First-principles data

[MACE-MPA-0 (machine-learned potential)] V₉Cu (space group Cmmm, No. 65), (010) face, 5.9 Å film: surface energy = 2.3 J/m2
[HISS] Ti₅WZn₂ (space group I4/mmm, No. 139), (100) face, 9.0 Å film (remark: doubtful: it includes the strain energy of another functional's geometry): surface energy = 2.3 J/m2
[DFT (PBEsol)] rubidium bisulfide (RbHS) (space group R3m, No. 160), (112̄0) face, 15.5 Å film (remark: doubtful: this method may have relaxed the cell to another structure than the given one): surface energy = 0.2 J/m2
[PET-OMAD-S (machine-learned potential)] Ba₃Au (space group Cmcm, No. 63), (110) face, 8.4 Å film: surface energy = 0.3 J/m2
[HSE06 hybrid DFT] TaW₂Mo₄ (space group I4mm, No. 107), (110) face, 6.7 Å film (remark: doubtful: it includes the strain energy of another functional's geometry): surface energy = 3.5 J/m2
[r2SCAN+SOC] WMoGe₂Si₂ (space group P4/mmm, No. 123), (110) face, 9.2 Å film (remark: doubtful: it includes the strain energy of another functional's geometry): surface energy = 2.1 J/m2
[DFT (PBEsol)] nickel tungsten oxide (NiWO₄) (space group P2₁/c, No. 14), (001) face, 5.0 Å film: surface energy = 1.0 J/m2
[HSE06 hybrid DFT] Ru4CoAl5 (space group P4/mmm), (101) surface, 11.6 Å film (remark: doubtful: it includes the strain energy of another functional's geometry): surface energy = 2.8 J/m2
[HSE06 hybrid DFT] Mn2FePtNi2 (space group P4mm), (110) surface, 3.8 Å film (remark: doubtful: it includes the strain energy of another functional's geometry): surface energy = 1.7 J/m2
[MACE-MPA-0 (machine-learned potential)] HoAu2 (space group I4/mmm), (001) surface, 9.0 Å film: surface energy = 0.9 J/m2
[MACE-MPA-0 (machine-learned potential)] CuMnBiSe3 (space group P21/m), (010) surface, 7.8 Å film (remark: not the ground state): surface energy = 0.1 J/m2
[HSE06 hybrid DFT] TiMo₂Al₂ (space group P4/mbm, No. 127), (100) face, 6.7 Å film (remark: doubtful: it includes the strain energy of another functional's geometry): surface energy = 3.0 J/m2
[PET-OMAD-S (machine-learned potential)] Sc3BiTe2 (space group I4/mmm), (110) surface, 8.8 Å film: surface energy = 0.5 J/m2
[r2SCAN meta-GGA] K₂TlBr₃ (space group Immm, No. 71), (010) face, 9.8 Å film: surface energy = 0.1 J/m2
[HSE06 hybrid DFT] AuCuSn2 (space group R-3), (11-20) surface, 7.3 Å film (remark: doubtful: it includes the strain energy of another functional's geometry): surface energy = 0.7 J/m2
[PET-OMat-S (machine-learned potential)] Ti₃WIr₂ (space group P4/mmm, No. 123), (110) face, 8.8 Å film: surface energy = 2.1 J/m2